First-principles data

crystal & space group & theory & result \\
\hline
RuIr2 & Immm & r²SCAN & number of electrons in occupied 4d states per Ru atom 7.2; E$_F$-referenced center of mass of the occupied Ru 4d partial DOS -3.32 eV; number of electrons in occupied 5d states per Ir atom 7.8; E$_F$-referenced center of mass of the occupied Ir 5d partial DOS -3.90 eV \\
AgInSnSe$_4$ & Imma & r2SCAN+rVV10 & elastic shear modulus 17.7 GPa; elastic modulus 48.4 GPa; Poisson coefficient 0.37; density 6.06 g/cc; K 62.5 GPa; elastic anisotropy index Aᵁ 2.3 \\
C16H13BrO & P-1 & HSE & calculated bandgap energy 3.24 eV \\
Ba$_2$Pd$_4$AuSb$_3$ & P-4m2 & r²SCAN & mean Bader atomic volume of barium 25.6 Å^3; mean Bader atomic volume of palladium 21.8 Å^3; mean Bader atomic volume of gold 23.9 Å^3; mean Bader atomic volume of antimony 25.8 Å^3 \\
Cs$_2$Ni$_2$RhS$_4$ & Fmmm & r2SCAN+rVV10 & Ni magnetic moment 0.11 μB; Rh magnetic moment 0.57 μB \\
RaGd$_2$PtO$_5$ & P4/mbm & r²SCAN & V$_{zz}$(Ra) -16.8 ×10²¹ V/m²; EFG asymmetry (Ra) 0.00; V$_{zz}$(Gd) 11.7 ×10²¹ V/m²; EFG asymmetry (Gd) 0.17; abs(C$_Q$) for Gd 360 MHz; highest ν$_{NQR}$(Gd) 181 MHz \\
Ti$_2$AgC & P6$_3$/mmc & r²SCAN & mean Bader atomic volume of titanium 10.2 Å^3; mean Bader atomic volume of silver 23.0 Å^3; mean Bader atomic volume of carbon 13.1 Å^3 \\
Ca$_2$AgWO$_6$ & P1 & r²SCAN & minimum W–O interatomic distance 1.86 Å; minimum Ag–O interatomic distance 2.12 Å; minimum Ca–O interatomic distance 2.26 Å \\
NbGaSi & Cmcm & r²SCAN & small-sphere absorption in water over the 400–700 nm range 7.6 μm²/μm³; small-sphere absorption in water over the 700–1350 nm range 3.4 μm²/μm³ \\
La2AuZn3 & Pmm2 & r²SCAN & ħω_p 3.70 eV; √⟨v_F²⟩ 3.84 ×10⁵ m/s; resistivity–mean free path product (ρλ) 15.1 ×10⁻¹⁶ Ω m²; ħω_p,min 3.57 eV; maximum plasma energy ħω_p 3.82 eV; figure of merit ρλ along the optimal transport axis 13.4 ×10⁻¹⁶ Ω m² \\
YCuOS & Pmmn & r²SCAN & number of electrons in occupied 3p states per S atom 5.0; occupied S 3p band centre relative to the VBM -4.16 eV \\
SrCeAs2 & P63/mmc & r2SCAN+rVV10 & m* of holes parallel to the (001) plane 3.0 mₑ; c-axis hole effective mass 0.65 mₑ \\
YRh$_3$Si$_2$ & Imma & r²SCAN & small-sphere absorption in water over the 400–700 nm range 17 μm²/μm³; small-sphere absorption in water over the 700–1350 nm range 4.9 μm²/μm³ \\
Fe2AlB2 & Cmmm & r²SCAN & unscreened free-carrier plasma energy ħω_p 3.51 eV; minimum unscreened ħω_p over polarizations 2.56 eV; lowest plasmon frequency 23.63 eV; solar absorptance of an opaque sample 54 %; T$_{vis}$ of a 10 nm film 26 %; bandwidth of hyperbolic dispersion 0.00 eV \\
Cs$_3$Ta$_2$Ni$_3$S$_8$ & C2 & r2SCAN+rVV10 & minimum Ni–S interatomic distance 2.26 Å; minimum Ta–S interatomic distance 2.27 Å; minimum Cs–S interatomic distance 3.44 Å \\
Nb5Sb4 & I4/m & r²SCAN & C11 139 GPa; C12 107 GPa; C13 59.9 GPa; C33 172 GPa; C44 78.6 GPa; C66 69.1 GPa \\
VWCr$_3$ & Cmcm & r²SCAN & C11 308 GPa; C12 63.7 GPa; C13 125 GPa; C22 356 GPa; C23 64.6 GPa; C33 309 GPa \\
C$_9$H$_9$NO$_2$ & P-1 & r2SCAN+rVV10 & elastic shear modulus 5.9 GPa; elastic modulus 15.4 GPa; Poisson coefficient 0.30; density 1.48 g/cc; K 11.6 GPa; elastic anisotropy index Aᵁ 5.3 \\
Ce$_2$Br$_5$ & P2$_1$/m & r2SCAN+U shifted to the HSE06 gap & calculated absorption onset relative to the band gap 0.31 eV; direct absorption edge (α = 10 μm⁻¹) 1.31 eV; coefficient of direct absorption for 589 nm light 2.8 per μm; theoretical maximum power conversion efficiency of a 0.5 μm thick solar cell from direct absorption 21.1 % \\
Zr$_2$VIr$_3$ & P6$_3$/mmc & r²SCAN & ε$_1$ at 633 nm 2.3; imaginary relative permittivity (2nk) at 633 nm 35 \\
C$_{14}$H$_7$N$_4$O$_{12}$Rb & P-1 & r2SCAN + spin-orbit coupling & E$_g$ (r2SCAN+SOC) 2.32 eV \\
Sr$_2$Ca$_3$Ag$_2$ & C2/m & r²SCAN & ε$_1$ at 633 nm -9.8; imaginary relative permittivity (2nk) at 633 nm 5.9 \\
BaCaMg & Imma & r²SCAN & elastic shear modulus 8.2 GPa; elastic modulus 21.2 GPa; Poisson coefficient 0.28; density 2.60 g/cc; K 16.2 GPa; elastic anisotropy index Aᵁ 0.12 \\
La$_5$Ir$_2$Ag & I4/mcm & r²SCAN & average partial charge on lanthanum by Bader partitioning 1.13 e; average partial charge on iridium by Bader partitioning -2.04 e; average partial charge on silver by Bader partitioning -1.56 e \\